{"formula": "(1 0 3) Hg2CdZn2Be3Te8 surface", "sg": "P-4", "xc": "r2SCAN+rVV10", "surface energy [J m⁻²]": 0.54}
{"formula": "(1 0 0) TiV2O7 surface", "sg": "Pa-3", "case": "on: anion", "xc": "r2SCAN+U", "E_ads(H) on an anion [eV]": -0.42}
{"formula": "TaPd24Cu2Zn10Al11", "sg": "P-3m1", "xc": "r2SCAN", "shear modulus μ [GPa]": 39, "tensile modulus [GPa]": 109}
{"formula": "GdHf16V(CN2)9N18", "sg": "P3", "xc": "r2SCAN", "atomic volume [Å3/atom]": 12.4}